PET-OMAD-S (machine-learned potential) predicts that stage-1 LiC6 has a lowest optical phonon at the zone centre (negative if imaginary) of 230.9 cm⁻¹.

MACE-MPA-0 (machine-learned potential) gives trigonal MgCuZn4O6 (magnesium copper zinc oxide) in P3m1, no. 156 a lowest optical phonon at the zone centre (negative if imaginary) of 43.47 cm⁻¹.

PET-OMat-S (machine-learned potential) gives tetragonal Sr2VNbO6 (strontium vanadium niobium oxide) in P4/mmm, no. 123 a lowest optical phonon at the zone centre (negative if imaginary) of -97.28 cm⁻¹.

GGA-PBE gives wurtzite LiI (-1.2% (0001) biaxial strain) a lowest optical phonon at the zone centre (negative if imaginary) of 30.31 cm⁻¹, a mean electronic relative permittivity of 3.182, a long-wavelength refractive index (mean over directions) of 1.784 and a birefringence (extraordinary less ordinary index) of 0.006. As measured, unstrained LiI (NaCl type, Fm-3m) has a refractive index of 1.955 (at 589 nm, 291 K). As measured, unstrained LiI (phase not stated) has an electronic permittivity of 3.8 (from n squared).

CHGNet 0.3.0 (machine-learned potential) predicts that an isolated sheet of ZrS2 (zirconium sulfide) has a lowest optical phonon at the zone centre (negative if imaginary) of 137.2 cm⁻¹.

MACE-MPA-0 (machine-learned potential) predicts that YLuTa2O8 in P2 has a lowest optical phonon at the zone centre (negative if imaginary) of 56.45 cm⁻¹.

GGA-PBE gives ScH2F in P4/mmm a lowest optical phonon at the zone centre (negative if imaginary) of -257.8 cm⁻¹.

MACE-MPA-0+D3(BJ) (machine-learned potential) predicts that tetragonal LiBiZr2O6 (lithium bismuth zirconium oxide) in P4/mmm, no. 123 has a lowest optical phonon at the zone centre (negative if imaginary) of -247.7 cm⁻¹.

PBE+D3(BJ) predicts that Ge2CO2 in I-4m2 (-0.5% biaxial strain in the (001) plane) has a lowest optical phonon at the zone centre (negative if imaginary) of 160.7 cm⁻¹ and a mean electronic relative permittivity of 4.957.

GGA-PBE predicts that wurtzite AlP in P6_3mc, no. 186 has a lowest optical phonon at the zone centre (negative if imaginary) of 105.2 cm⁻¹ and a mean electronic relative permittivity of 8.211. Experiment gives AlP (sphalerite, F-43m) an electronic permittivity of 7.5 (derived from refractive index measurements).

GGA-PBE gives an isolated sheet of WPI (under an in-plane biaxial strain of +3%) a lowest optical phonon at the zone centre (negative if imaginary) of 72.36 cm⁻¹.

PET-OMAD-S (machine-learned potential) predicts that tetragonal intermetallic RhPtPb4 in I422, no. 97 has a lowest optical phonon at the zone centre (negative if imaginary) of 48.76 cm⁻¹.

r²SCAN predicts that WO3 in Pm-3m (-1% uniaxial strain along [110]) has a lowest optical phonon at the zone centre (negative if imaginary) of -281.1 cm⁻¹.

PET-OMat-S (machine-learned potential) gives Cd5HgSe6 in P3m1 a lowest optical phonon at the zone centre (negative if imaginary) of 19.77 cm⁻¹.

GGA-PBEsol predicts that MAB phase Mo2AlB2 has a lowest optical phonon at the zone centre (negative if imaginary) of 214.0 cm⁻¹.

SevenNet-0 (machine-learned potential) gives GeSi5 in I-4m2 (-0.75% biaxial strain in the (001) plane) a lowest optical phonon at the zone centre (negative if imaginary) of 129.9 cm⁻¹.

MACE-MPA-0 (machine-learned potential) predicts that MoSnSi in P3212 has a lowest optical phonon at the zone centre (negative if imaginary) of 73.75 cm⁻¹.

MACE-MPA-0+D3(BJ) (machine-learned potential) predicts that trigonal CuBiPCl in P3m1, no. 156 (remark: doubtful: it relaxed to a cell whose proportions differ from the given one's by over 8%) has a lowest optical phonon at the zone centre (negative if imaginary) of 43.51 cm⁻¹.

GGA-PBE predicts that tetragonal LaOCl in P4/nmm (+4.5% biaxial strain in the (100) plane, other dimensions held) has a lowest optical phonon at the zone centre (negative if imaginary) of 62.64 cm⁻¹, a mean electronic relative permittivity of 4.092 and a long-wavelength refractive index (mean over directions) of 2.023.

PET-MAD-S 1.6 (machine-learned potential) gives tetragonal intermetallic MoAl2 in I4/mmm, no. 139 a lowest optical phonon at the zone centre (negative if imaginary) of 263.2 cm⁻¹.

r2SCAN+rVV10 gives HfSiTe in P4/nmm a lowest optical phonon at the zone centre (negative if imaginary) of 65.36 cm⁻¹.

MACE-MPA-0 (machine-learned potential) gives Pt2CoPdGe2Si2 in Pm a lowest optical phonon at the zone centre (negative if imaginary) of 58.68 cm⁻¹.

GGA-PBE gives antifluorite Li2Se in Fm-3m, no. 225 a lowest optical phonon at the zone centre (negative if imaginary) of 271.6 cm⁻¹, a mean electronic relative permittivity of 4.348, a long-wavelength refractive index (mean over directions) of 2.085 and a birefringence (extraordinary less ordinary index) of 0.000.

GGA-PBE gives tetragonal VF2 (vanadium fluoride) in P4_2/mnm, no. 136 a lowest optical phonon at the zone centre (negative if imaginary) of 66.08 cm⁻¹.

SevenNet-l3i5 (machine-learned potential) predicts that α-NiS in P6_3/mmc, no. 194 has a lowest optical phonon at the zone centre (negative if imaginary) of 98.54 cm⁻¹.

GGA-PBEsol gives tetragonal ordered AlAs0.5Sb0.5 in P4/mmm, no. 123 (pressure: 2 GPa) a lowest optical phonon at the zone centre (negative if imaginary) of -53.06 cm⁻¹.

GFN1-xTB (tight binding) gives GaB3N2P2 in P-6m2 a lowest optical phonon at the zone centre (negative if imaginary) of -227.6 cm⁻¹.

SevenNet-0 (machine-learned potential) predicts that monoclinic ordered NiSi0.125Ge0.875 in Pm, no. 6 has a lowest optical phonon at the zone centre (negative if imaginary) of 52.52 cm⁻¹.

GGA-PBE gives 2H-Ge (-0.75% (0001) biaxial strain) a lowest optical phonon at the zone centre (negative if imaginary) of 50.22 cm⁻¹.

Stillinger-Weber (force field) gives trigonal ordered Cd0.5Zn0.5S0.75Se0.25 in P3m1, no. 156 a lowest optical phonon at the zone centre (negative if imaginary) of 57.97 cm⁻¹.

vdW-DF-cx predicts that cubic LuH2 has a lowest optical phonon at the zone centre (negative if imaginary) of 1008 cm⁻¹.

AM05 predicts that rorisite (CaFCl) in P4/nmm has a lowest optical phonon at the zone centre (negative if imaginary) of 135.7 cm⁻¹.